AlCr4N3 [P63/mmc], fixed Ti4AlN3 cell | PBEsol+DMFT | max. long-lived d moment (PM state) 2.900 μ_B | maximum instantaneous local moment of a d shell 3.144 μ_B
Ag2GeHgO4 [C2] | r2SCAN | volume 14.8 Å^3/atom
O3Sr [P-421m] | PBEsol | formation energy -1.46 eV atom⁻¹
GePdTi [Pnma], +1% axial strain along [001] at fixed cross-section | BEEF-vdW (remark: doubtful: the average over energy may be far from the value at the Fermi level itself, and can even change the other way) | mean density of states in a window of roughly ±0.4 eV centred on EF 0.516 states/eV per atom
Al3Rh5 [Cmmm], +0.5% (001) biaxial strain | r2SCAN | longest Al–X distance (X = first-shell neighbor) 3.223 Å | εzz (z normal to the (001) plane) -0.461 %
AgC2Rb [P42/mmc] | PBEsol | compression modulus 26 GPa
BaLa2O4 [Cmcm], uniaxially strained by +1.5% along [100] | r2SCAN | calculated bandgap 3.09 eV
Mg2InAl2 [P2/m] | HSE06 | frequency of the lowest Γ-point optical mode (negative values denote imaginary frequencies) 70.59 cm^-1
Ir3Te4 [R-3m], -1.6% (11-20) biaxial strain | PET-OMat-S (machine-learned potential) | volume 23.5 Å^3/atom
GaNi9Sc2 [P4/mmm] | LDA (remark: doubtful) | volume 11.4 Å^3/atom
Br6MnRu [C2/m] | rev-vdW-DF2 | magnetization M 0.70 μB per atom
MnSbZr [P4/nmm] | PBEsol | formation energy -0.42 eV atom⁻¹